Relaxed structures from a DFT study of W substituting for Al at the Σ11 (113)[1-10] symmetric tilt grain boundary in L12 Al3Sc

They can include metastable forms and reference structures, such as a clean host or a free molecule. Learned potentials proposed many of the starting structures, and made any amorphous part.

A bicrystal and its third vector (Al131Sc44W), relaxed in r2SCAN:
176
Lattice="11.5587 0 -0.0005 -2.8897 9.5839 0.0001 -0.0012 0 27.6984" pbc="T T T"
Al 4.334 4.707 -0.001
Al 10.113 4.707 -0.001
Sc 1.443 4.837 0
Sc 7.224 4.837 -0.001
Al 0.03 9.569 0
Al 2.856 9.569 0
Al 5.813 9.572 -0.001
Al 8.637 9.57 -0.001
Al -0.008 2.574 1.354
Al 2.895 2.576 1.354
Al 5.77 2.576 1.354
Al 8.676 2.574 1.353
Al 1.444 7.406 1.386
Al 7.223 7.409 1.385
Sc -1.446 7.398 1.472
Sc 4.334 7.402 1.47
Sc 4.333 0.416 2.615
Sc 10.113 0.416 2.617
Al 1.444 0.467 2.559
Al 7.223 0.468 2.563
Al 0.01 5.193 2.555
Al 2.877 5.195 2.553
Al 5.789 5.194 2.552
Al 8.657 5.194 2.554
Sc 1.444 3.05 3.836
Al 4.334 3.051 3.809
Sc 7.223 3.051 3.835
Al 10.113 3.051 3.812
Al 0 7.848 3.853
Al 2.888 7.849 3.853
Al 5.779 7.849 3.852
Al 8.669 7.849 3.853
Sc -1.446 5.664 5.037
Sc 4.334 5.663 5.04
Al 0.002 0.877 5.074
Al 2.888 0.879 5.072
Al 5.782 0.878 5.072
Al 8.665 0.877 5.072
Al 1.443 5.668 5.052
Al 7.225 5.667 5.05
Al -0.001 3.495 6.311
Al 2.89 3.493 6.304
Al 5.779 3.492 6.303
Al 8.669 3.495 6.31
Al -1.446 8.276 6.317
Sc 1.444 8.284 6.31
Al 4.335 8.277 6.315
Sc 7.225 8.28 6.307
Sc 1.449 1.312 7.547
Al 4.334 1.314 7.541
Sc 7.219 1.313 7.546
Al 10.114 1.311 7.536
Al -0.004 6.095 7.538
Al 2.891 6.094 7.538
Al 5.779 6.09 7.535
Al 8.673 6.093 7.536
Al 1.449 3.923 8.8
Sc 4.334 3.925 8.787
Al 7.22 3.922 8.797
Sc 10.115 3.925 8.809
Al -0.001 8.71 8.781
Al 2.886 8.715 8.777
Al 5.784 8.71 8.774
Al 8.668 8.706 8.777
Al -0.003 1.73 9.997
Al 8.674 1.733 9.994
Al 2.883 1.755 10.02
Al 5.784 1.758 10.016
Al -1.445 6.528 10.041
Sc 1.448 6.537 10.001
Al 4.335 6.534 10.016
Sc 7.222 6.528 9.999
Sc -1.451 9.156 11.229
Sc 4.339 9.165 11.216
Al 0.03 4.381 11.286
Al 8.641 4.381 11.287
Al 1.453 9.106 11.302
Al 7.216 9.084 11.308
Al 2.946 4.416 11.372
Al 5.722 4.417 11.372
Sc 4.336 2.179 12.424
Sc 10.114 2.171 12.379
Al 7.238 2.145 12.467
Al 1.435 2.152 12.465
Al 2.976 6.923 12.508
Al 5.698 6.922 12.51
Al 0.007 6.999 12.497
Al 8.662 6.993 12.496
Sc 1.446 4.737 13.849
Sc 7.224 4.731 13.848
Al -1.445 4.865 13.849
W 4.336 4.852 13.849
Al 2.939 9.542 13.849
Al 5.755 9.548 13.848
Al -2.869 9.57 13.849
Al -0.053 9.561 13.848
Al 7.234 2.145 15.23
Al 1.431 2.151 15.232
Al 2.975 6.923 15.189
Al 5.697 6.921 15.187
Al 0.005 6.999 15.202
Al 8.661 6.994 15.201
Sc 4.333 2.178 15.273
Sc 10.11 2.171 15.318
Al 2.945 4.416 16.325
Al 5.72 4.416 16.325
Al 0.028 4.38 16.412
Al 8.639 4.381 16.411
Al 1.451 9.106 16.396
Al 7.214 9.084 16.389
Sc -1.452 9.156 16.469
Sc 4.338 9.165 16.481
Al -0.005 1.73 17.7
Al 8.672 1.733 17.703
Al 2.881 1.755 17.677
Al 5.782 1.758 17.681
Al -1.446 6.528 17.657
Sc 1.447 6.536 17.697
Al 4.334 6.534 17.681
Sc 7.221 6.528 17.698
Al 1.447 3.923 18.898
Sc 4.332 3.925 18.91
Al 7.218 3.922 18.9
Sc 10.113 3.925 18.888
Al -0.002 8.71 18.917
Al 2.884 8.715 18.92
Al 5.782 8.71 18.923
Al 8.667 8.707 18.92
Sc 1.447 1.312 20.15
Al 4.332 1.314 20.156
Sc 7.218 1.313 20.151
Al 10.112 1.311 20.161
Al -0.006 6.095 20.16
Al 2.889 6.094 20.159
Al 5.777 6.09 20.162
Al 8.671 6.093 20.161
Al -0.003 3.495 21.387
Al 2.888 3.493 21.393
Al 5.777 3.492 21.394
Al 8.667 3.495 21.388
Al -1.448 8.276 21.381
Sc 1.442 8.284 21.388
Al 4.333 8.277 21.382
Sc 7.223 8.28 21.39
Al 0.001 0.877 22.624
Al 2.886 0.879 22.625
Al 5.78 0.878 22.625
Al 8.663 0.877 22.625
Al 1.441 5.668 22.646
Al 7.223 5.667 22.647
Sc -1.448 5.664 22.661
Sc 4.332 5.663 22.657
Al -0.002 7.848 23.845
Al 2.886 7.849 23.844
Al 5.777 7.849 23.845
Al 8.667 7.849 23.844
Sc 1.442 3.05 23.862
Al 4.332 3.051 23.888
Sc 7.221 3.051 23.862
Al 10.111 3.051 23.885
Sc 4.331 0.416 25.082
Sc 10.111 0.416 25.08
Al 1.442 0.467 25.138
Al 7.221 0.468 25.134
Al 0.008 5.193 25.143
Al 2.875 5.195 25.144
Al 5.787 5.194 25.145
Al 8.655 5.194 25.143
Sc -1.447 7.398 26.226
Sc 4.332 7.402 26.227
Al -0.01 2.574 26.344
Al 2.893 2.576 26.343
Al 5.768 2.576 26.343
Al 8.674 2.574 26.344
Al 1.443 7.406 26.312
Al 7.221 7.409 26.312

A bicrystal and its third vector (Al65Sc22W), relaxed in r2SCAN:
88
Lattice="5.7793 0 -0.0002 2.8897 9.5839 0 -0.0009 0.0003 27.6852" pbc="T T T"
Al 4.335 4.708 0.001
Sc 7.225 4.838 0.001
Al 5.813 9.577 0.001
Al 8.636 9.577 0.002
Al 2.899 2.578 1.354
Al 5.771 2.577 1.353
Al 7.228 7.412 1.388
Sc 4.337 7.404 1.471
Sc 4.335 0.42 2.619
Al 1.445 0.472 2.564
Al 2.882 5.196 2.552
Al 5.791 5.196 2.553
Sc 1.446 3.054 3.833
Al 4.336 3.053 3.813
Al 2.889 7.854 3.854
Al 5.782 7.854 3.854
Sc 4.336 5.667 5.034
Al 2.887 0.885 5.074
Al 5.784 0.885 5.074
Al 7.226 5.673 5.051
Al 2.89 3.497 6.304
Al 5.782 3.498 6.303
Al 4.336 8.283 6.317
Sc 7.226 8.287 6.308
Al 4.336 1.317 7.54
Al 2.897 6.099 7.531
Al 5.776 6.099 7.531
Sc 1.446 1.322 7.551
Al 1.447 3.928 8.799
Sc 4.336 3.933 8.788
Al 2.888 8.716 8.776
Al 5.784 8.717 8.776
Al 2.893 1.753 10.01
Al 5.78 1.753 10.01
Al 4.336 6.537 10.013
Sc 7.226 6.536 9.987
Sc 4.335 9.159 11.212
Al 7.225 9.074 11.331
Al 2.933 4.414 11.364
Al 5.74 4.415 11.364
Sc 4.34 2.175 12.416
Al 1.45 2.139 12.459
Al 2.959 6.911 12.507
Al 5.712 6.912 12.507
Sc 1.445 4.74 13.844
W 4.334 4.834 13.844
Al 2.928 9.523 13.844
Al 5.739 9.522 13.843
Al 1.437 2.139 15.23
Al 2.956 6.913 15.18
Al 5.709 6.911 15.18
Sc 4.327 2.176 15.272
Al 2.928 4.416 16.324
Al 5.735 4.415 16.323
Al 7.22 9.074 16.356
Sc 4.331 9.159 16.476
Al 2.886 1.754 17.679
Al 5.774 1.754 17.678
Al 4.332 6.538 17.675
Sc 7.222 6.536 17.701
Al 1.441 3.929 18.888
Sc 4.331 3.934 18.9
Al 2.883 8.717 18.912
Al 5.779 8.717 18.912
Sc 1.441 1.323 20.137
Al 4.33 1.318 20.148
Al 2.891 6.1 20.156
Al 5.771 6.1 20.156
Al 2.885 3.499 21.384
Al 5.776 3.499 21.384
Al 4.331 8.285 21.371
Sc 7.221 8.289 21.38
Al 2.882 0.886 22.614
Al 5.78 0.886 22.615
Al 7.221 5.675 22.637
Sc 4.331 5.669 22.653
Al 2.885 7.856 23.834
Al 5.778 7.856 23.834
Sc 1.442 3.055 23.854
Al 4.331 3.054 23.875
Sc 4.331 0.421 25.069
Al 1.441 0.472 25.124
Al 2.877 5.197 25.134
Al 5.786 5.197 25.135
Sc 4.33 7.405 26.216
Al 2.895 2.579 26.334
Al 5.768 2.579 26.333
Al 7.22 7.413 26.301
